Si, Li_i–V_Si complex, charge +1, spin 1, about C3v symmetry, nucleus: Si with 4 Si at 2.36 to 2.37 Å, 3.69 Å from the atom with the most spin, mean of 3 alike; HSE06 hybrid DFT (remark: the isotropic part lacks core polarization); principal ²⁹Si hyperfine value (smallest in size) -8.31 MHz; principal ²⁹Si hyperfine value (middle in size) -8.83 MHz; principal ²⁹Si hyperfine value (largest in size) -16.4 MHz